Calculated properties

crystal & case & functional & remark & stable charge with the Fermi level at the VBM of monolayer WSe2 [e] & stable charge with the Fermi level at the CBM of monolayer WSe2 [e] \\
\hline
interstitial H near the interface of amorphous HfO2 on monolayer WSe2 & 0.3 Å into the monolayer WSe2 from interface 1, bonded to 1 O at charge +1, bonded to 1 Hf at charge -1 & r²SCAN+rVV10 & one site in one model; shallow levels aren't counted; its depth differs with its charge & 1 & -1 \\